crystal & symmetry & system & method & remark & result & experimental value \\
\hline
Ba3CaSn2Sb4 & #5 & - & PBEsol & - & mean distance from Ba to its 8 nearest neighbours 3.555 Å; mean distance from Ca to its 8 nearest neighbours 3.473 Å & - \\
TaMo4S6Se4 & #8 & - & MVS & - & density of states within about 0.4 eV of the Fermi level 0.214 states/eV per atom & - \\
SrCaPtAl(11-20) slab & #160 & 8.6 Å thick & PBEsol & doubtful & density of states within about 0.2 eV of the Fermi level 0.745 states/eV per atom & - \\
In3N2As & #156 & Ge_In (site 1 of 6), 1 out of 18 & r²SCAN & - & calculated gap between filled and empty levels 0.000 eV & - \\
Sc2InN3 & Pmmn & (001) surface, 9.6 Å film & PBEsol & - & work function 4.53 eV & - \\
Mn2CuAs2O8(001) slab & #2 & 6.2 Å thick & r2SCAN+rVV10 & - & calculated band gap 0.55 eV & - \\
palmierite-type Sr3P2O8 & - & - & r²SCAN & - & density 4.518 g/cm³; mean distance to the nearest neighbour 1.758 Å; lattice constant a 5.394 Å; lattice constant c 19.82 Å; mean distance from P to its 4 nearest neighbours 1.542 Å & density = 4.53 g/cm³ (trigonal), a = 5.389, c = 19.79 Å (rhombohedral, hexagonal axes) \\
RbK2TeH & #123 & I_Te, 1 out of 8 & r2SCAN+rVV10 & doubtful & net spin moment of the cell 0.250 μB; largest spin moment on one atom 0.013 μB & - \\
Sc3Se2S & Immm & - & WC & - & density of states within about 0.2 eV of the Fermi level 0.544 states/eV per atom & - \\
geikielite (MgTiO3) & R-3 & Bi substituting for Mg, 1 in 8 & optB86b-vdW & doubtful: it includes the strain energy of another functional's geometry & substitution energy 5.85 eV & - \\
Ni5O8(100) slab & #12 & 9.0 Å thick & vdW-DF2 & not the ground state & calculated band gap 0.17 eV & - \\
6H-ZnS & #186 & - & HSE12s & - & calculated widest gap near the Fermi level 3.474 eV; calculated gap between filled and empty levels 3.474 eV & band gap = 3.84 eV (6H) \\
LaRu2GeP & I4mm & (100) surface, 4.1 Å film & PBEsol & - & surface energy 1.92 J/m2 & - \\
SrSbAsO6 & P312 & neutral As interstitial, 27-atom cell & optB86b-vdW & doubtful & calculated widest gap near the Fermi level 0.792 eV & - \\
Sr2OTe(110) slab & #63 & 4.1 Å thick & MS-B86bl & - & electron affinity 1.51 eV & - \\
Pt4Cu5(100) slab & #139 & 15.8 Å thick & HISS & - & work function 4.76 eV & - \\